## OH-terminated amorphous SiO2 (4.1 OH nm⁻²), band of the rock of CH3 bonded to Si (mixed with the motion of the slab's own bonds; the 3rd highest in wavenumber of 3 such; one mode per cell) at the reacting site after the step O-H* + SiMe3Cl → O-SiMe3* + HCl, supercell cross-section 1.5 nm²
rev-vdW-DF2 results
remark: not checked against measurements; one small patch, and a learned potential made the glass; the product may have lower forms; less sure, as it couples to atoms that were held
infrared intensity (per cell, field normal to the surface): 0.9 km/mol